(110)-oriented CaLi₄N₂ surface in I4₁/amd, 5.3 Å thin film; MACE-MPA-0+D3(BJ) (machine-learned potential); surface formation energy: 1.62 J/m^2
In2SeS in R3m, sheet, 1 layer; BLYP+D3 (remark: doubtful); ionization potential (IP): 5.84 eV
Nb3WO8 in C2/m; LDA (remark: doubtful: it includes the strain energy of another functional's geometry); formation energy from the elements: -2.88 eV/atom
Mg2Cd4Zn4TeS9 in Cm, close pair; PBE (remark: doubtful: the cells may differ in a second way, such as a distortion that only some of them made, so their differences needn't come from the stated change); energy of the pair relative to the two isolated defects: -0.942 eV
ZrNb2 in Fd-3m, Hf substituting for Zr, 25% Hf; rSCAN; density of states within about 0.4 eV of the Fermi energy: 1.581 states/eV per atom
Sb₄S₃Se₃ in Pm; PBE+D3(BJ); a: 11.14 Å; cell parameter along the b axis: 3.917 Å; lattice constant c: 11.43 Å
ZnSiN₂ (zinc silicon nitride) in P3m1, In_Si defect, with 11.1% indium and -0.75% equibiaxial strain parallel to (0001) in the ordered crystal's frame; PBEsol0 (remark: doubtful); total spin magnetic moment of the cell: 0.000 Bohr magnetons; largest atomic spin magnetic moment: 0.000 Bohr magnetons
NbMoS2Se2 in P-6m2, neutral Mo vacancy, 24-atom cell; LAK; density of states within about 0.4 eV of the Fermi energy: 0.656 states/eV per atom
(101̄0)-oriented CdZn₂Mg₃O₆ surface in P31m, 5.0 Å thin film; SevenNet-0 (machine-learned potential); surface formation energy: 1.09 J/m^2
SnTiSe₄ in P2/m, freestanding sheet, 1 monolayer; PBE+D3(BJ); density of states within about 0.2 eV of the Fermi energy: 0.209 states/eV per atom
ecandrewsite (zinc metatitanate), (0001) facet, 4.6 Å thin film; LDA; ionization potential (IP): 6.15 eV
SiGeO₄ in P6₃; PBE; formation energy from the elements: -2.15 eV/atom
InTaS₂ in P3m1, Br_S defect, site fraction 1/18; LDA (remark: doubtful: it includes the strain energy of another functional's geometry); substitutional energy: 0.54 eV
SnTi₅N₆ in C2/m, Pb_Ti defect (site 1 of 3), site fraction 1/10; r2SCAN+SOC (remark: doubtful: it includes the strain energy of another functional's geometry); substitutional energy: 6.98 eV
RbCsCl₂ in P4/mmm; PBEsol; a: 4.760 Å; lattice constant c: 6.731 Å; density ρ: 3.150 g/cc; mean nearest-neighbour (NN) spacing: 3.365 Å; minimum distance between any two atoms: 3.365 Å
Li2TaSbO6 in R-3; MACE-MPA-0 (machine-learned potential); formation energy from the elements: -2.33 eV/atom
ZrHf₃N₄ in Imm2, Bi_Hf defect (site 2 of 2), with 16.7% bismuth; LDA; density of states within about 0.4 eV of the Fermi energy: 0.273 states/eV per atom
(010)-oriented NiPdGe₂ surface in P2₁/m, 7.1 Å thin film; PW91; density of states within about 0.2 eV of the Fermi energy: 0.494 states/eV per atom
WN in P63mc, neutral W vacancy, 36-atom cell, N-rich; PET-OMat-S (machine-learned potential); formation energy: 1.89 eV
Zn₃Cd₂MgO₆ in C222, neutral Cd_Zn defect (site 2 of 2), 24-site supercell; PBE; average outward displacement of the defect's nearest neighbors: 0.170 Å; largest displacement of a host atom: 0.185 Å
MoWTaN₃ in P3m1; LDA; density of states within about 0.4 eV of the Fermi energy: 0.463 states/eV per atom
(112̄0)-oriented Pb₂SeTe surface in R3̄m, 8.9 Å thin film; PBE; ionization potential (IP): 4.70 eV
cubic SrF2 in Fm-3m, (110) surface, 14.3 Å film; PET-MAD-S 1.6 (machine-learned potential); surface formation energy: 0.67 J/m^2; vs experiment: SrF2 (fluorite, Fm-3m): surface energy = 0.356 J/m² (controlled cleavage)
PtSnS₂Se₂ in Pm, freestanding sheet, layer count 2; vdW-DF-cx (remark: doubtful); ionization potential (IP): 6.03 eV
SnGe2N4 in P21/m; PBEsol; longitudinal wave velocity of the polycrystalline aggregate: 6.491 km s⁻¹; speed of sound (shear waves, polycrystal): 3.140 km s⁻¹; elastic Debye temperature θD: 438.7 K
vacancy-ordered double perovskite cesium hexachlorostannate(IV), (111) facet, 6.2 Å thin film; r²SCAN; surface formation energy: 0.08 J/m^2
(112̄0)-oriented InBP₂ surface in R3m, 5.4 Å thin film; PBE+D3(BJ); ionization potential (IP): 4.24 eV
Sr2ZnP2 in C2/c; PBE; a: 9.008 Å; cell parameter along the b axis: 12.52 Å; lattice constant c: 6.225 Å
GaS (gallium monosulfide), In_Ga defect in a sheet, site fraction 1/18; LDA; ionization potential (IP): 6.28 eV
(010)-oriented Al₃Ga₂ surface in Immm, 4.1 Å thin film; PBEsol; density of states within about 0.2 eV of the Fermi energy: 0.582 states/eV per atom
(112̄0)-oriented Ni₃Ir surface in R3̄m, 6.5 Å thin film; optB88-vdW; calculated energy band gap: 0.00 eV
α-mercury(I) molybdate, freestanding sheet, 1 monolayer; LDA; conduction-band effective mass: 0.49 m_0